Calculated properties

r²SCAN+rVV10 run on WVS₂Te₂ (space group No. 156), +4.5% biaxial strain in the (0001) plane finished: D(E_F) = 0.187 states/eV per atom, spin polarisation of the electronic states near the Fermi level = 77.07 %, largest single-site spin moment (m_max) = 1.115 μ_B
vdW-DF-cx run on VRuO₄ (space group No. 65), -2.4% uniaxial strain along [001] finished: D(E_F) = 0.541 states/eV per atom, E_strained − E_unstrained = 4.354 meV per atom, σ_uniaxial (tensile > 0) = -6.625 GPa
DFT-LDA run on ReMoS₂Se₂ (space group No. 156) finished: D(E_F) = 0.516 states/eV per atom
DFT (PBE) run on PbSiCSn (space group No. 156) finished: D(E_F) = 0.322 states/eV per atom
PBEsol+D3(BJ) run on ordered In₀.₅Ga₀.₅Sb₀.₇₅P₀.₂₅ (space group No. 160), +2% biaxial strain in the (0001) plane finished: D(E_F) = 0.107 states/eV per atom
r2SCAN meta-GGA run on Au₄PbSnP₄ (space group No. 38), -2.25% biaxial strain in the (001) plane (remark: doubtful) finished: D(E_F) = 0.308 states/eV per atom
revPBE run on Ti3Co3SiGe2 (space group P-62m) finished: D(E_F) = 0.862 states/eV per atom, spin polarisation of the electronic states near the Fermi level = 10.68 %, largest single-site spin moment (m_max) = 0.262 μ_B
DFT (PBE) run on NaAu2 (space group Fd-3m), -0.5% biaxial strain in the (001) plane finished: D(E_F) = 0.237 states/eV per atom, E_strained − E_unstrained = 0.273 meV per atom, mean in-plane normal stress in the tension-positive convention = -0.439 GPa
DFT (PBEsol) run on MnCrF₄ (space group No. 65) finished: D(E_F) = 0.369 states/eV per atom, spin polarisation of the electronic states near the Fermi level = -100 %, largest single-site spin moment (m_max) = 4.483 μ_B
DFT-LDA run on CaF2-type cobalt disilicide finished: D(E_F) = 0.333 states/eV per atom, Fermi-surface average of v_F = 7.707 10⁵ m/s, G_VRH = 75.57 GPa, Young's modulus (Voigt–Reuss–Hill average) = 201.8 GPa, c11 = 274.3 GPa, c12 = 169.0 GPa; vs expt.: Young's modulus = 160 GPa, C11 = 225 GPa (single crystal, 298 K, ultrasonic), C12 = 138 GPa (single crystal, 298 K, ultrasonic)
RPBE run on La₂RuAlO₆ (space group No. 123) finished: D(E_F) = 0.376 states/eV per atom
DFT (PBEsol) run on cubic tantalum carbide finished: D(E_F) = 0.319 states/eV per atom, Fermi-surface average of v_F = 9.663 10⁵ m/s